First-principles data

gaseous Se(iPr), name: isopropylselenium
functional: B2GP-PLYP-D3(BJ)//ωB97X-D3(BJ)
remark: not checked against measurements
vertical ionisation energy (VIE): 8.55 eV
adiabatic ionisation energy: 8.49 eV
VEA: 1.75 eV
adiabatic electron affinity E_ea: 1.81 eV
vertical detachment energy of the anion: 1.83 eV

tetragonal tungsten disilicide (WSi2) (space group I4/mmm), C11b-type, sheared along [100] on the (001) plane, remaining stresses relaxed to zero
functional: DFT-PBEsol
remark: past the first instability in r2SCAN
shear force per unit deformed area at 24.5% shear strain: 39.4 GPa
shear force per unit deformed area at 25.5% shear strain: 39.6 GPa
shear force per unit deformed area at 26.2% shear strain: 39.3 GPa
shear force per unit deformed area at 27.1% shear strain: 38.9 GPa
shear force per unit deformed area at 28% shear strain: 36.8 GPa

amorphous InGaZnO4 of low density (4.75 g/cm³), O atom (of a hydroxyl; neighbours Ga at 1.81 Å (which has 4 O), Zn at 1.96 Å (4 O); H at 1.034 Å; 1.03 Å from the defect) at interstitial H (charge +1; as a hydroxyl; nearest metals Ga at 2.2 Å, Zn at 2.3 Å, Zn at 2.4 Å, In at 3.1 Å and Ga at 3.1 Å)
functional: r2SCAN with a full core hole
remark: such values missed their lab check; a learned potential made the glass; includes a lasting rearrangement of the glass
defect-induced shift of the same atom's O K-edge onset: 1.20 eV
shift of the intensity-weighted mean energy of the O K-edge absorption vs. the same atom with the defect absent: 0.88 eV

monoclinic HfO2(001) on amorphous SiO2, Hf atom (bonded to 6 O at 1.95 to 2.27 Å; 2.3 Å from the defect's centre; 1.4 Å into the monoclinic HfO2 from the interface) at an O vacancy (charge +2; 1.5 Å into the monoclinic HfO2 from the interface) in a stack
functional: HSE06 ΔSCF
remark: atoms' shifts narrowly missed their lab check; one small model of the interface; the frozen core made Hf's shifts 21% too large in test molecules
ΔE_B(Hf 4f) relative to the average inside defect-free monoclinic HfO2: 1.68 eV

bare Ru(0001), reaction [C6H17N2Si]* + Ru(tmm)(CO)3 → [C6H17N2Si]Ru(tmm)(CO)2* + CO (Ru(tmm)(CO)3 = tricarbonyl(trimethylenemethane)ruthenium) at a full inhibitor layer of bis(dimethylamino)dimethylsilane (bound by SiMe2(NMe2)2 → SiC6H17N2* + ½ H2; 1.9 per nm²), 1.57 nm² cell
functional: optB88-vdW//r2SCAN+rVV10
remark: not checked against measurements
final-state energy with products adsorbed, relative to reactants at infinite separation: 0.73 eV
ΔE_r for non-interacting reactants going to non-interacting products: 0.77 eV

the gas-phase reaction Fe(dmae)3 → Fe(dmae)2 + dmae, dmae: 2-dimethylaminoethoxo
functional: a collision-limit estimate on ωB97M(2)//PBE0-D3(BJ)
remark: not checked against measurements; a ground state's spin is unsure
log10 of an upper bound on the high-pressure rate constant in s⁻¹ at 200 °C: -8.2
log10 of an upper bound on the high-pressure rate constant in s⁻¹ at 300 °C: -3.0
log10 of an upper bound on the high-pressure rate constant in s⁻¹ at 400 °C: 0.5

HCO adsorbed on the W(110) surface
functional: optB88-vdW//rev-vdW-DF2
remark: the same calculation in rev-vdW-DF2 missed its lab check
ΔE_f (vs. CH4(g), H2O(g), H2(g)): 0.00 eV

the reaction Rh(CH2CHCH2)(CO)2* + H* → Rh(CO)2* + CH3CHCH2* on Rh(111)
functional: r2SCAN+rVV10//rev-vdW-DF2
remark: this method puts whole depositions too far uphill; the slab's lower magnetic state isn't used
energy change of the surface reaction, each species adsorbed on its own: 0.16 eV

the reaction CH2CHCH2* → CH2CCH2* + H* on Mo(321)
functional: harmonic transition-state theory on r2SCAN+rVV10//rev-vdW-DF2
remark: the same calculation in rev-vdW-DF2 missed its lab check on barriers
log10(k_f/s⁻¹) at 200 °C: 4.9
log10(k_f/s⁻¹) at 300 °C: 6.2
log10(k_f/s⁻¹) at 400 °C: 7.2
log10 of the reverse rate coefficient in s⁻¹ per surface site at 300 °C, for unit coverages of the reacting species: 3.2

c-Si (Fd-3m) at a substitutional Sb doping level of 9.2×10²⁰ cm⁻³ (atomic fraction 1.85%), periodic arrangement of neutral dopant atoms, cell size and shape as in the undoped r2SCAN bulk
functional: DFT (r2SCAN)
remark: not checked against measurements
computed strain-only band gap change ΔE_g on doping: 0.015 eV

a-In–Ga–Zn–O with cation ratio In:Ga:Zn = 2:1:2, In atom (with a share of the trapped electrons; neighbours O at 2.15, 2.19, 2.19 and 2.19 Å; nearest metal Zn at 2.76 Å; 1.76 Å from the defect) at an O vacancy (charge 0; the missing O was bonded to 1 In, 1 Ga and 1 Zn; nearest metals Zn at 1.7 Å, In at 1.8 Å, Ga at 2.4 Å, Zn at 2.9 Å and In at 3.2 Å)
functional: LAK on r2SCAN geometries
remark: such values missed their lab check, which had only other elements; a learned potential made the glass
nuclear quadrupole interaction constant C_Q(¹¹⁵In): 337 MHz
η (EFG): 0.21

amorphous Si3N4 surface with 4.3 NH2 nm⁻² and 4.3 NH nm⁻², reaction Hacac → acac* + H* (by O-H scission, opening one of the surface's Si-N bonds; Hacac = acetylacetone (enol)), 1.16 nm² supercell
functional: optB88-vdW//r2SCAN+rVV10
remark: r2SCAN+rVV10 missed its lab check on barriers; its edge-sharing tetrahedra may be unusually reactive; one patch of a glass that a learned potential made; the slab has a lower form
activation energy from the adsorbed state: 0.36 eV
saddle-point energy relative to the isolated reactants: -0.49 eV

adsorbate-free CoSi2(111) cut to expose an intact Si-Co-Si sandwich layer, C atom (bonded to 3 H and N; C-N 1.45 Å; one of 2 alike) of intact adsorbed Ta(NMe2)5, at a coverage of 0.91/nm²
functional: RPBE ΔSCF on r2SCAN+rVV10 geometries
remark: its lab check passed, but had no case like this; at best metastable, as a reacted form is lower; the hole is probably overscreened in this small cell; a charge-transfer final state, so the main line may lie higher
carbon 1s electron binding energy below the Fermi level after calibration against a single experimental peak: 286.71 eV

OH-terminated amorphous Al2O3 (7.2 OH nm⁻²), Mo(CO)6 adsorbed on a full inhibitor layer of ethanol (bound by EtOH + OH* → C2H5O* + H2O; 5.4 per nm²), 1.11 nm² periodic slab, gas held at 10 Pa
functional: transition-state theory on optB88-vdW//r2SCAN+rVV10
remark: not checked against measurements; one patch of a glass that a learned potential made; the slab has a lower form; with estimated vibrations
log10(θ) at adsorption-desorption equilibrium for the intact molecule, 250 °C, reactions ignored: -6.0

a-SiO2 with a surface Si-CH3 concentration of 4.1 × 10¹⁴ cm⁻², etch step (*O)3Si(CH3) + HCl(g) → (*O)3SiCl + CH4(g) (HCl replacing CH3), at the silicon atom originally bound to oxygen at 1.61, 1.64 and 1.66 Å and to carbon at 1.84 Å, with the 1.84 Å bond being cleaved, 1.45 nm² slab model
functional: r2SCAN+rVV10
remark: one patch of a glass that a learned potential made; one site of one small amorphous model
ΔZPE‡ (relative to the adsorbed state): -0.03 eV
vibrational zero-point correction to the saddle-point energy relative to the infinitely separated reactants: 0.02 eV
zero-point vibrational energy (ZPVE) correction to the pre-reaction adsorption energy: 0.04 eV

amorphous In-Ga-Zn oxide (In:Ga:Zn = 2:2:1), 14 Zn atoms, defect-free, quenched sample 4
functional: r2SCAN with semicore states
remark: such values missed their lab check; a learned potential made the glass
mean absolute C_Q(⁶⁷Zn) (all sites): 18.4 MHz
mean absolute ⁶⁷Zn quadrupolar coupling constant C_Q over the 8 sites coordinated by 4 O atoms: 18.6 MHz
mean absolute ⁶⁷Zn quadrupolar coupling constant C_Q over the 6 sites coordinated by 5 O atoms: 18.2 MHz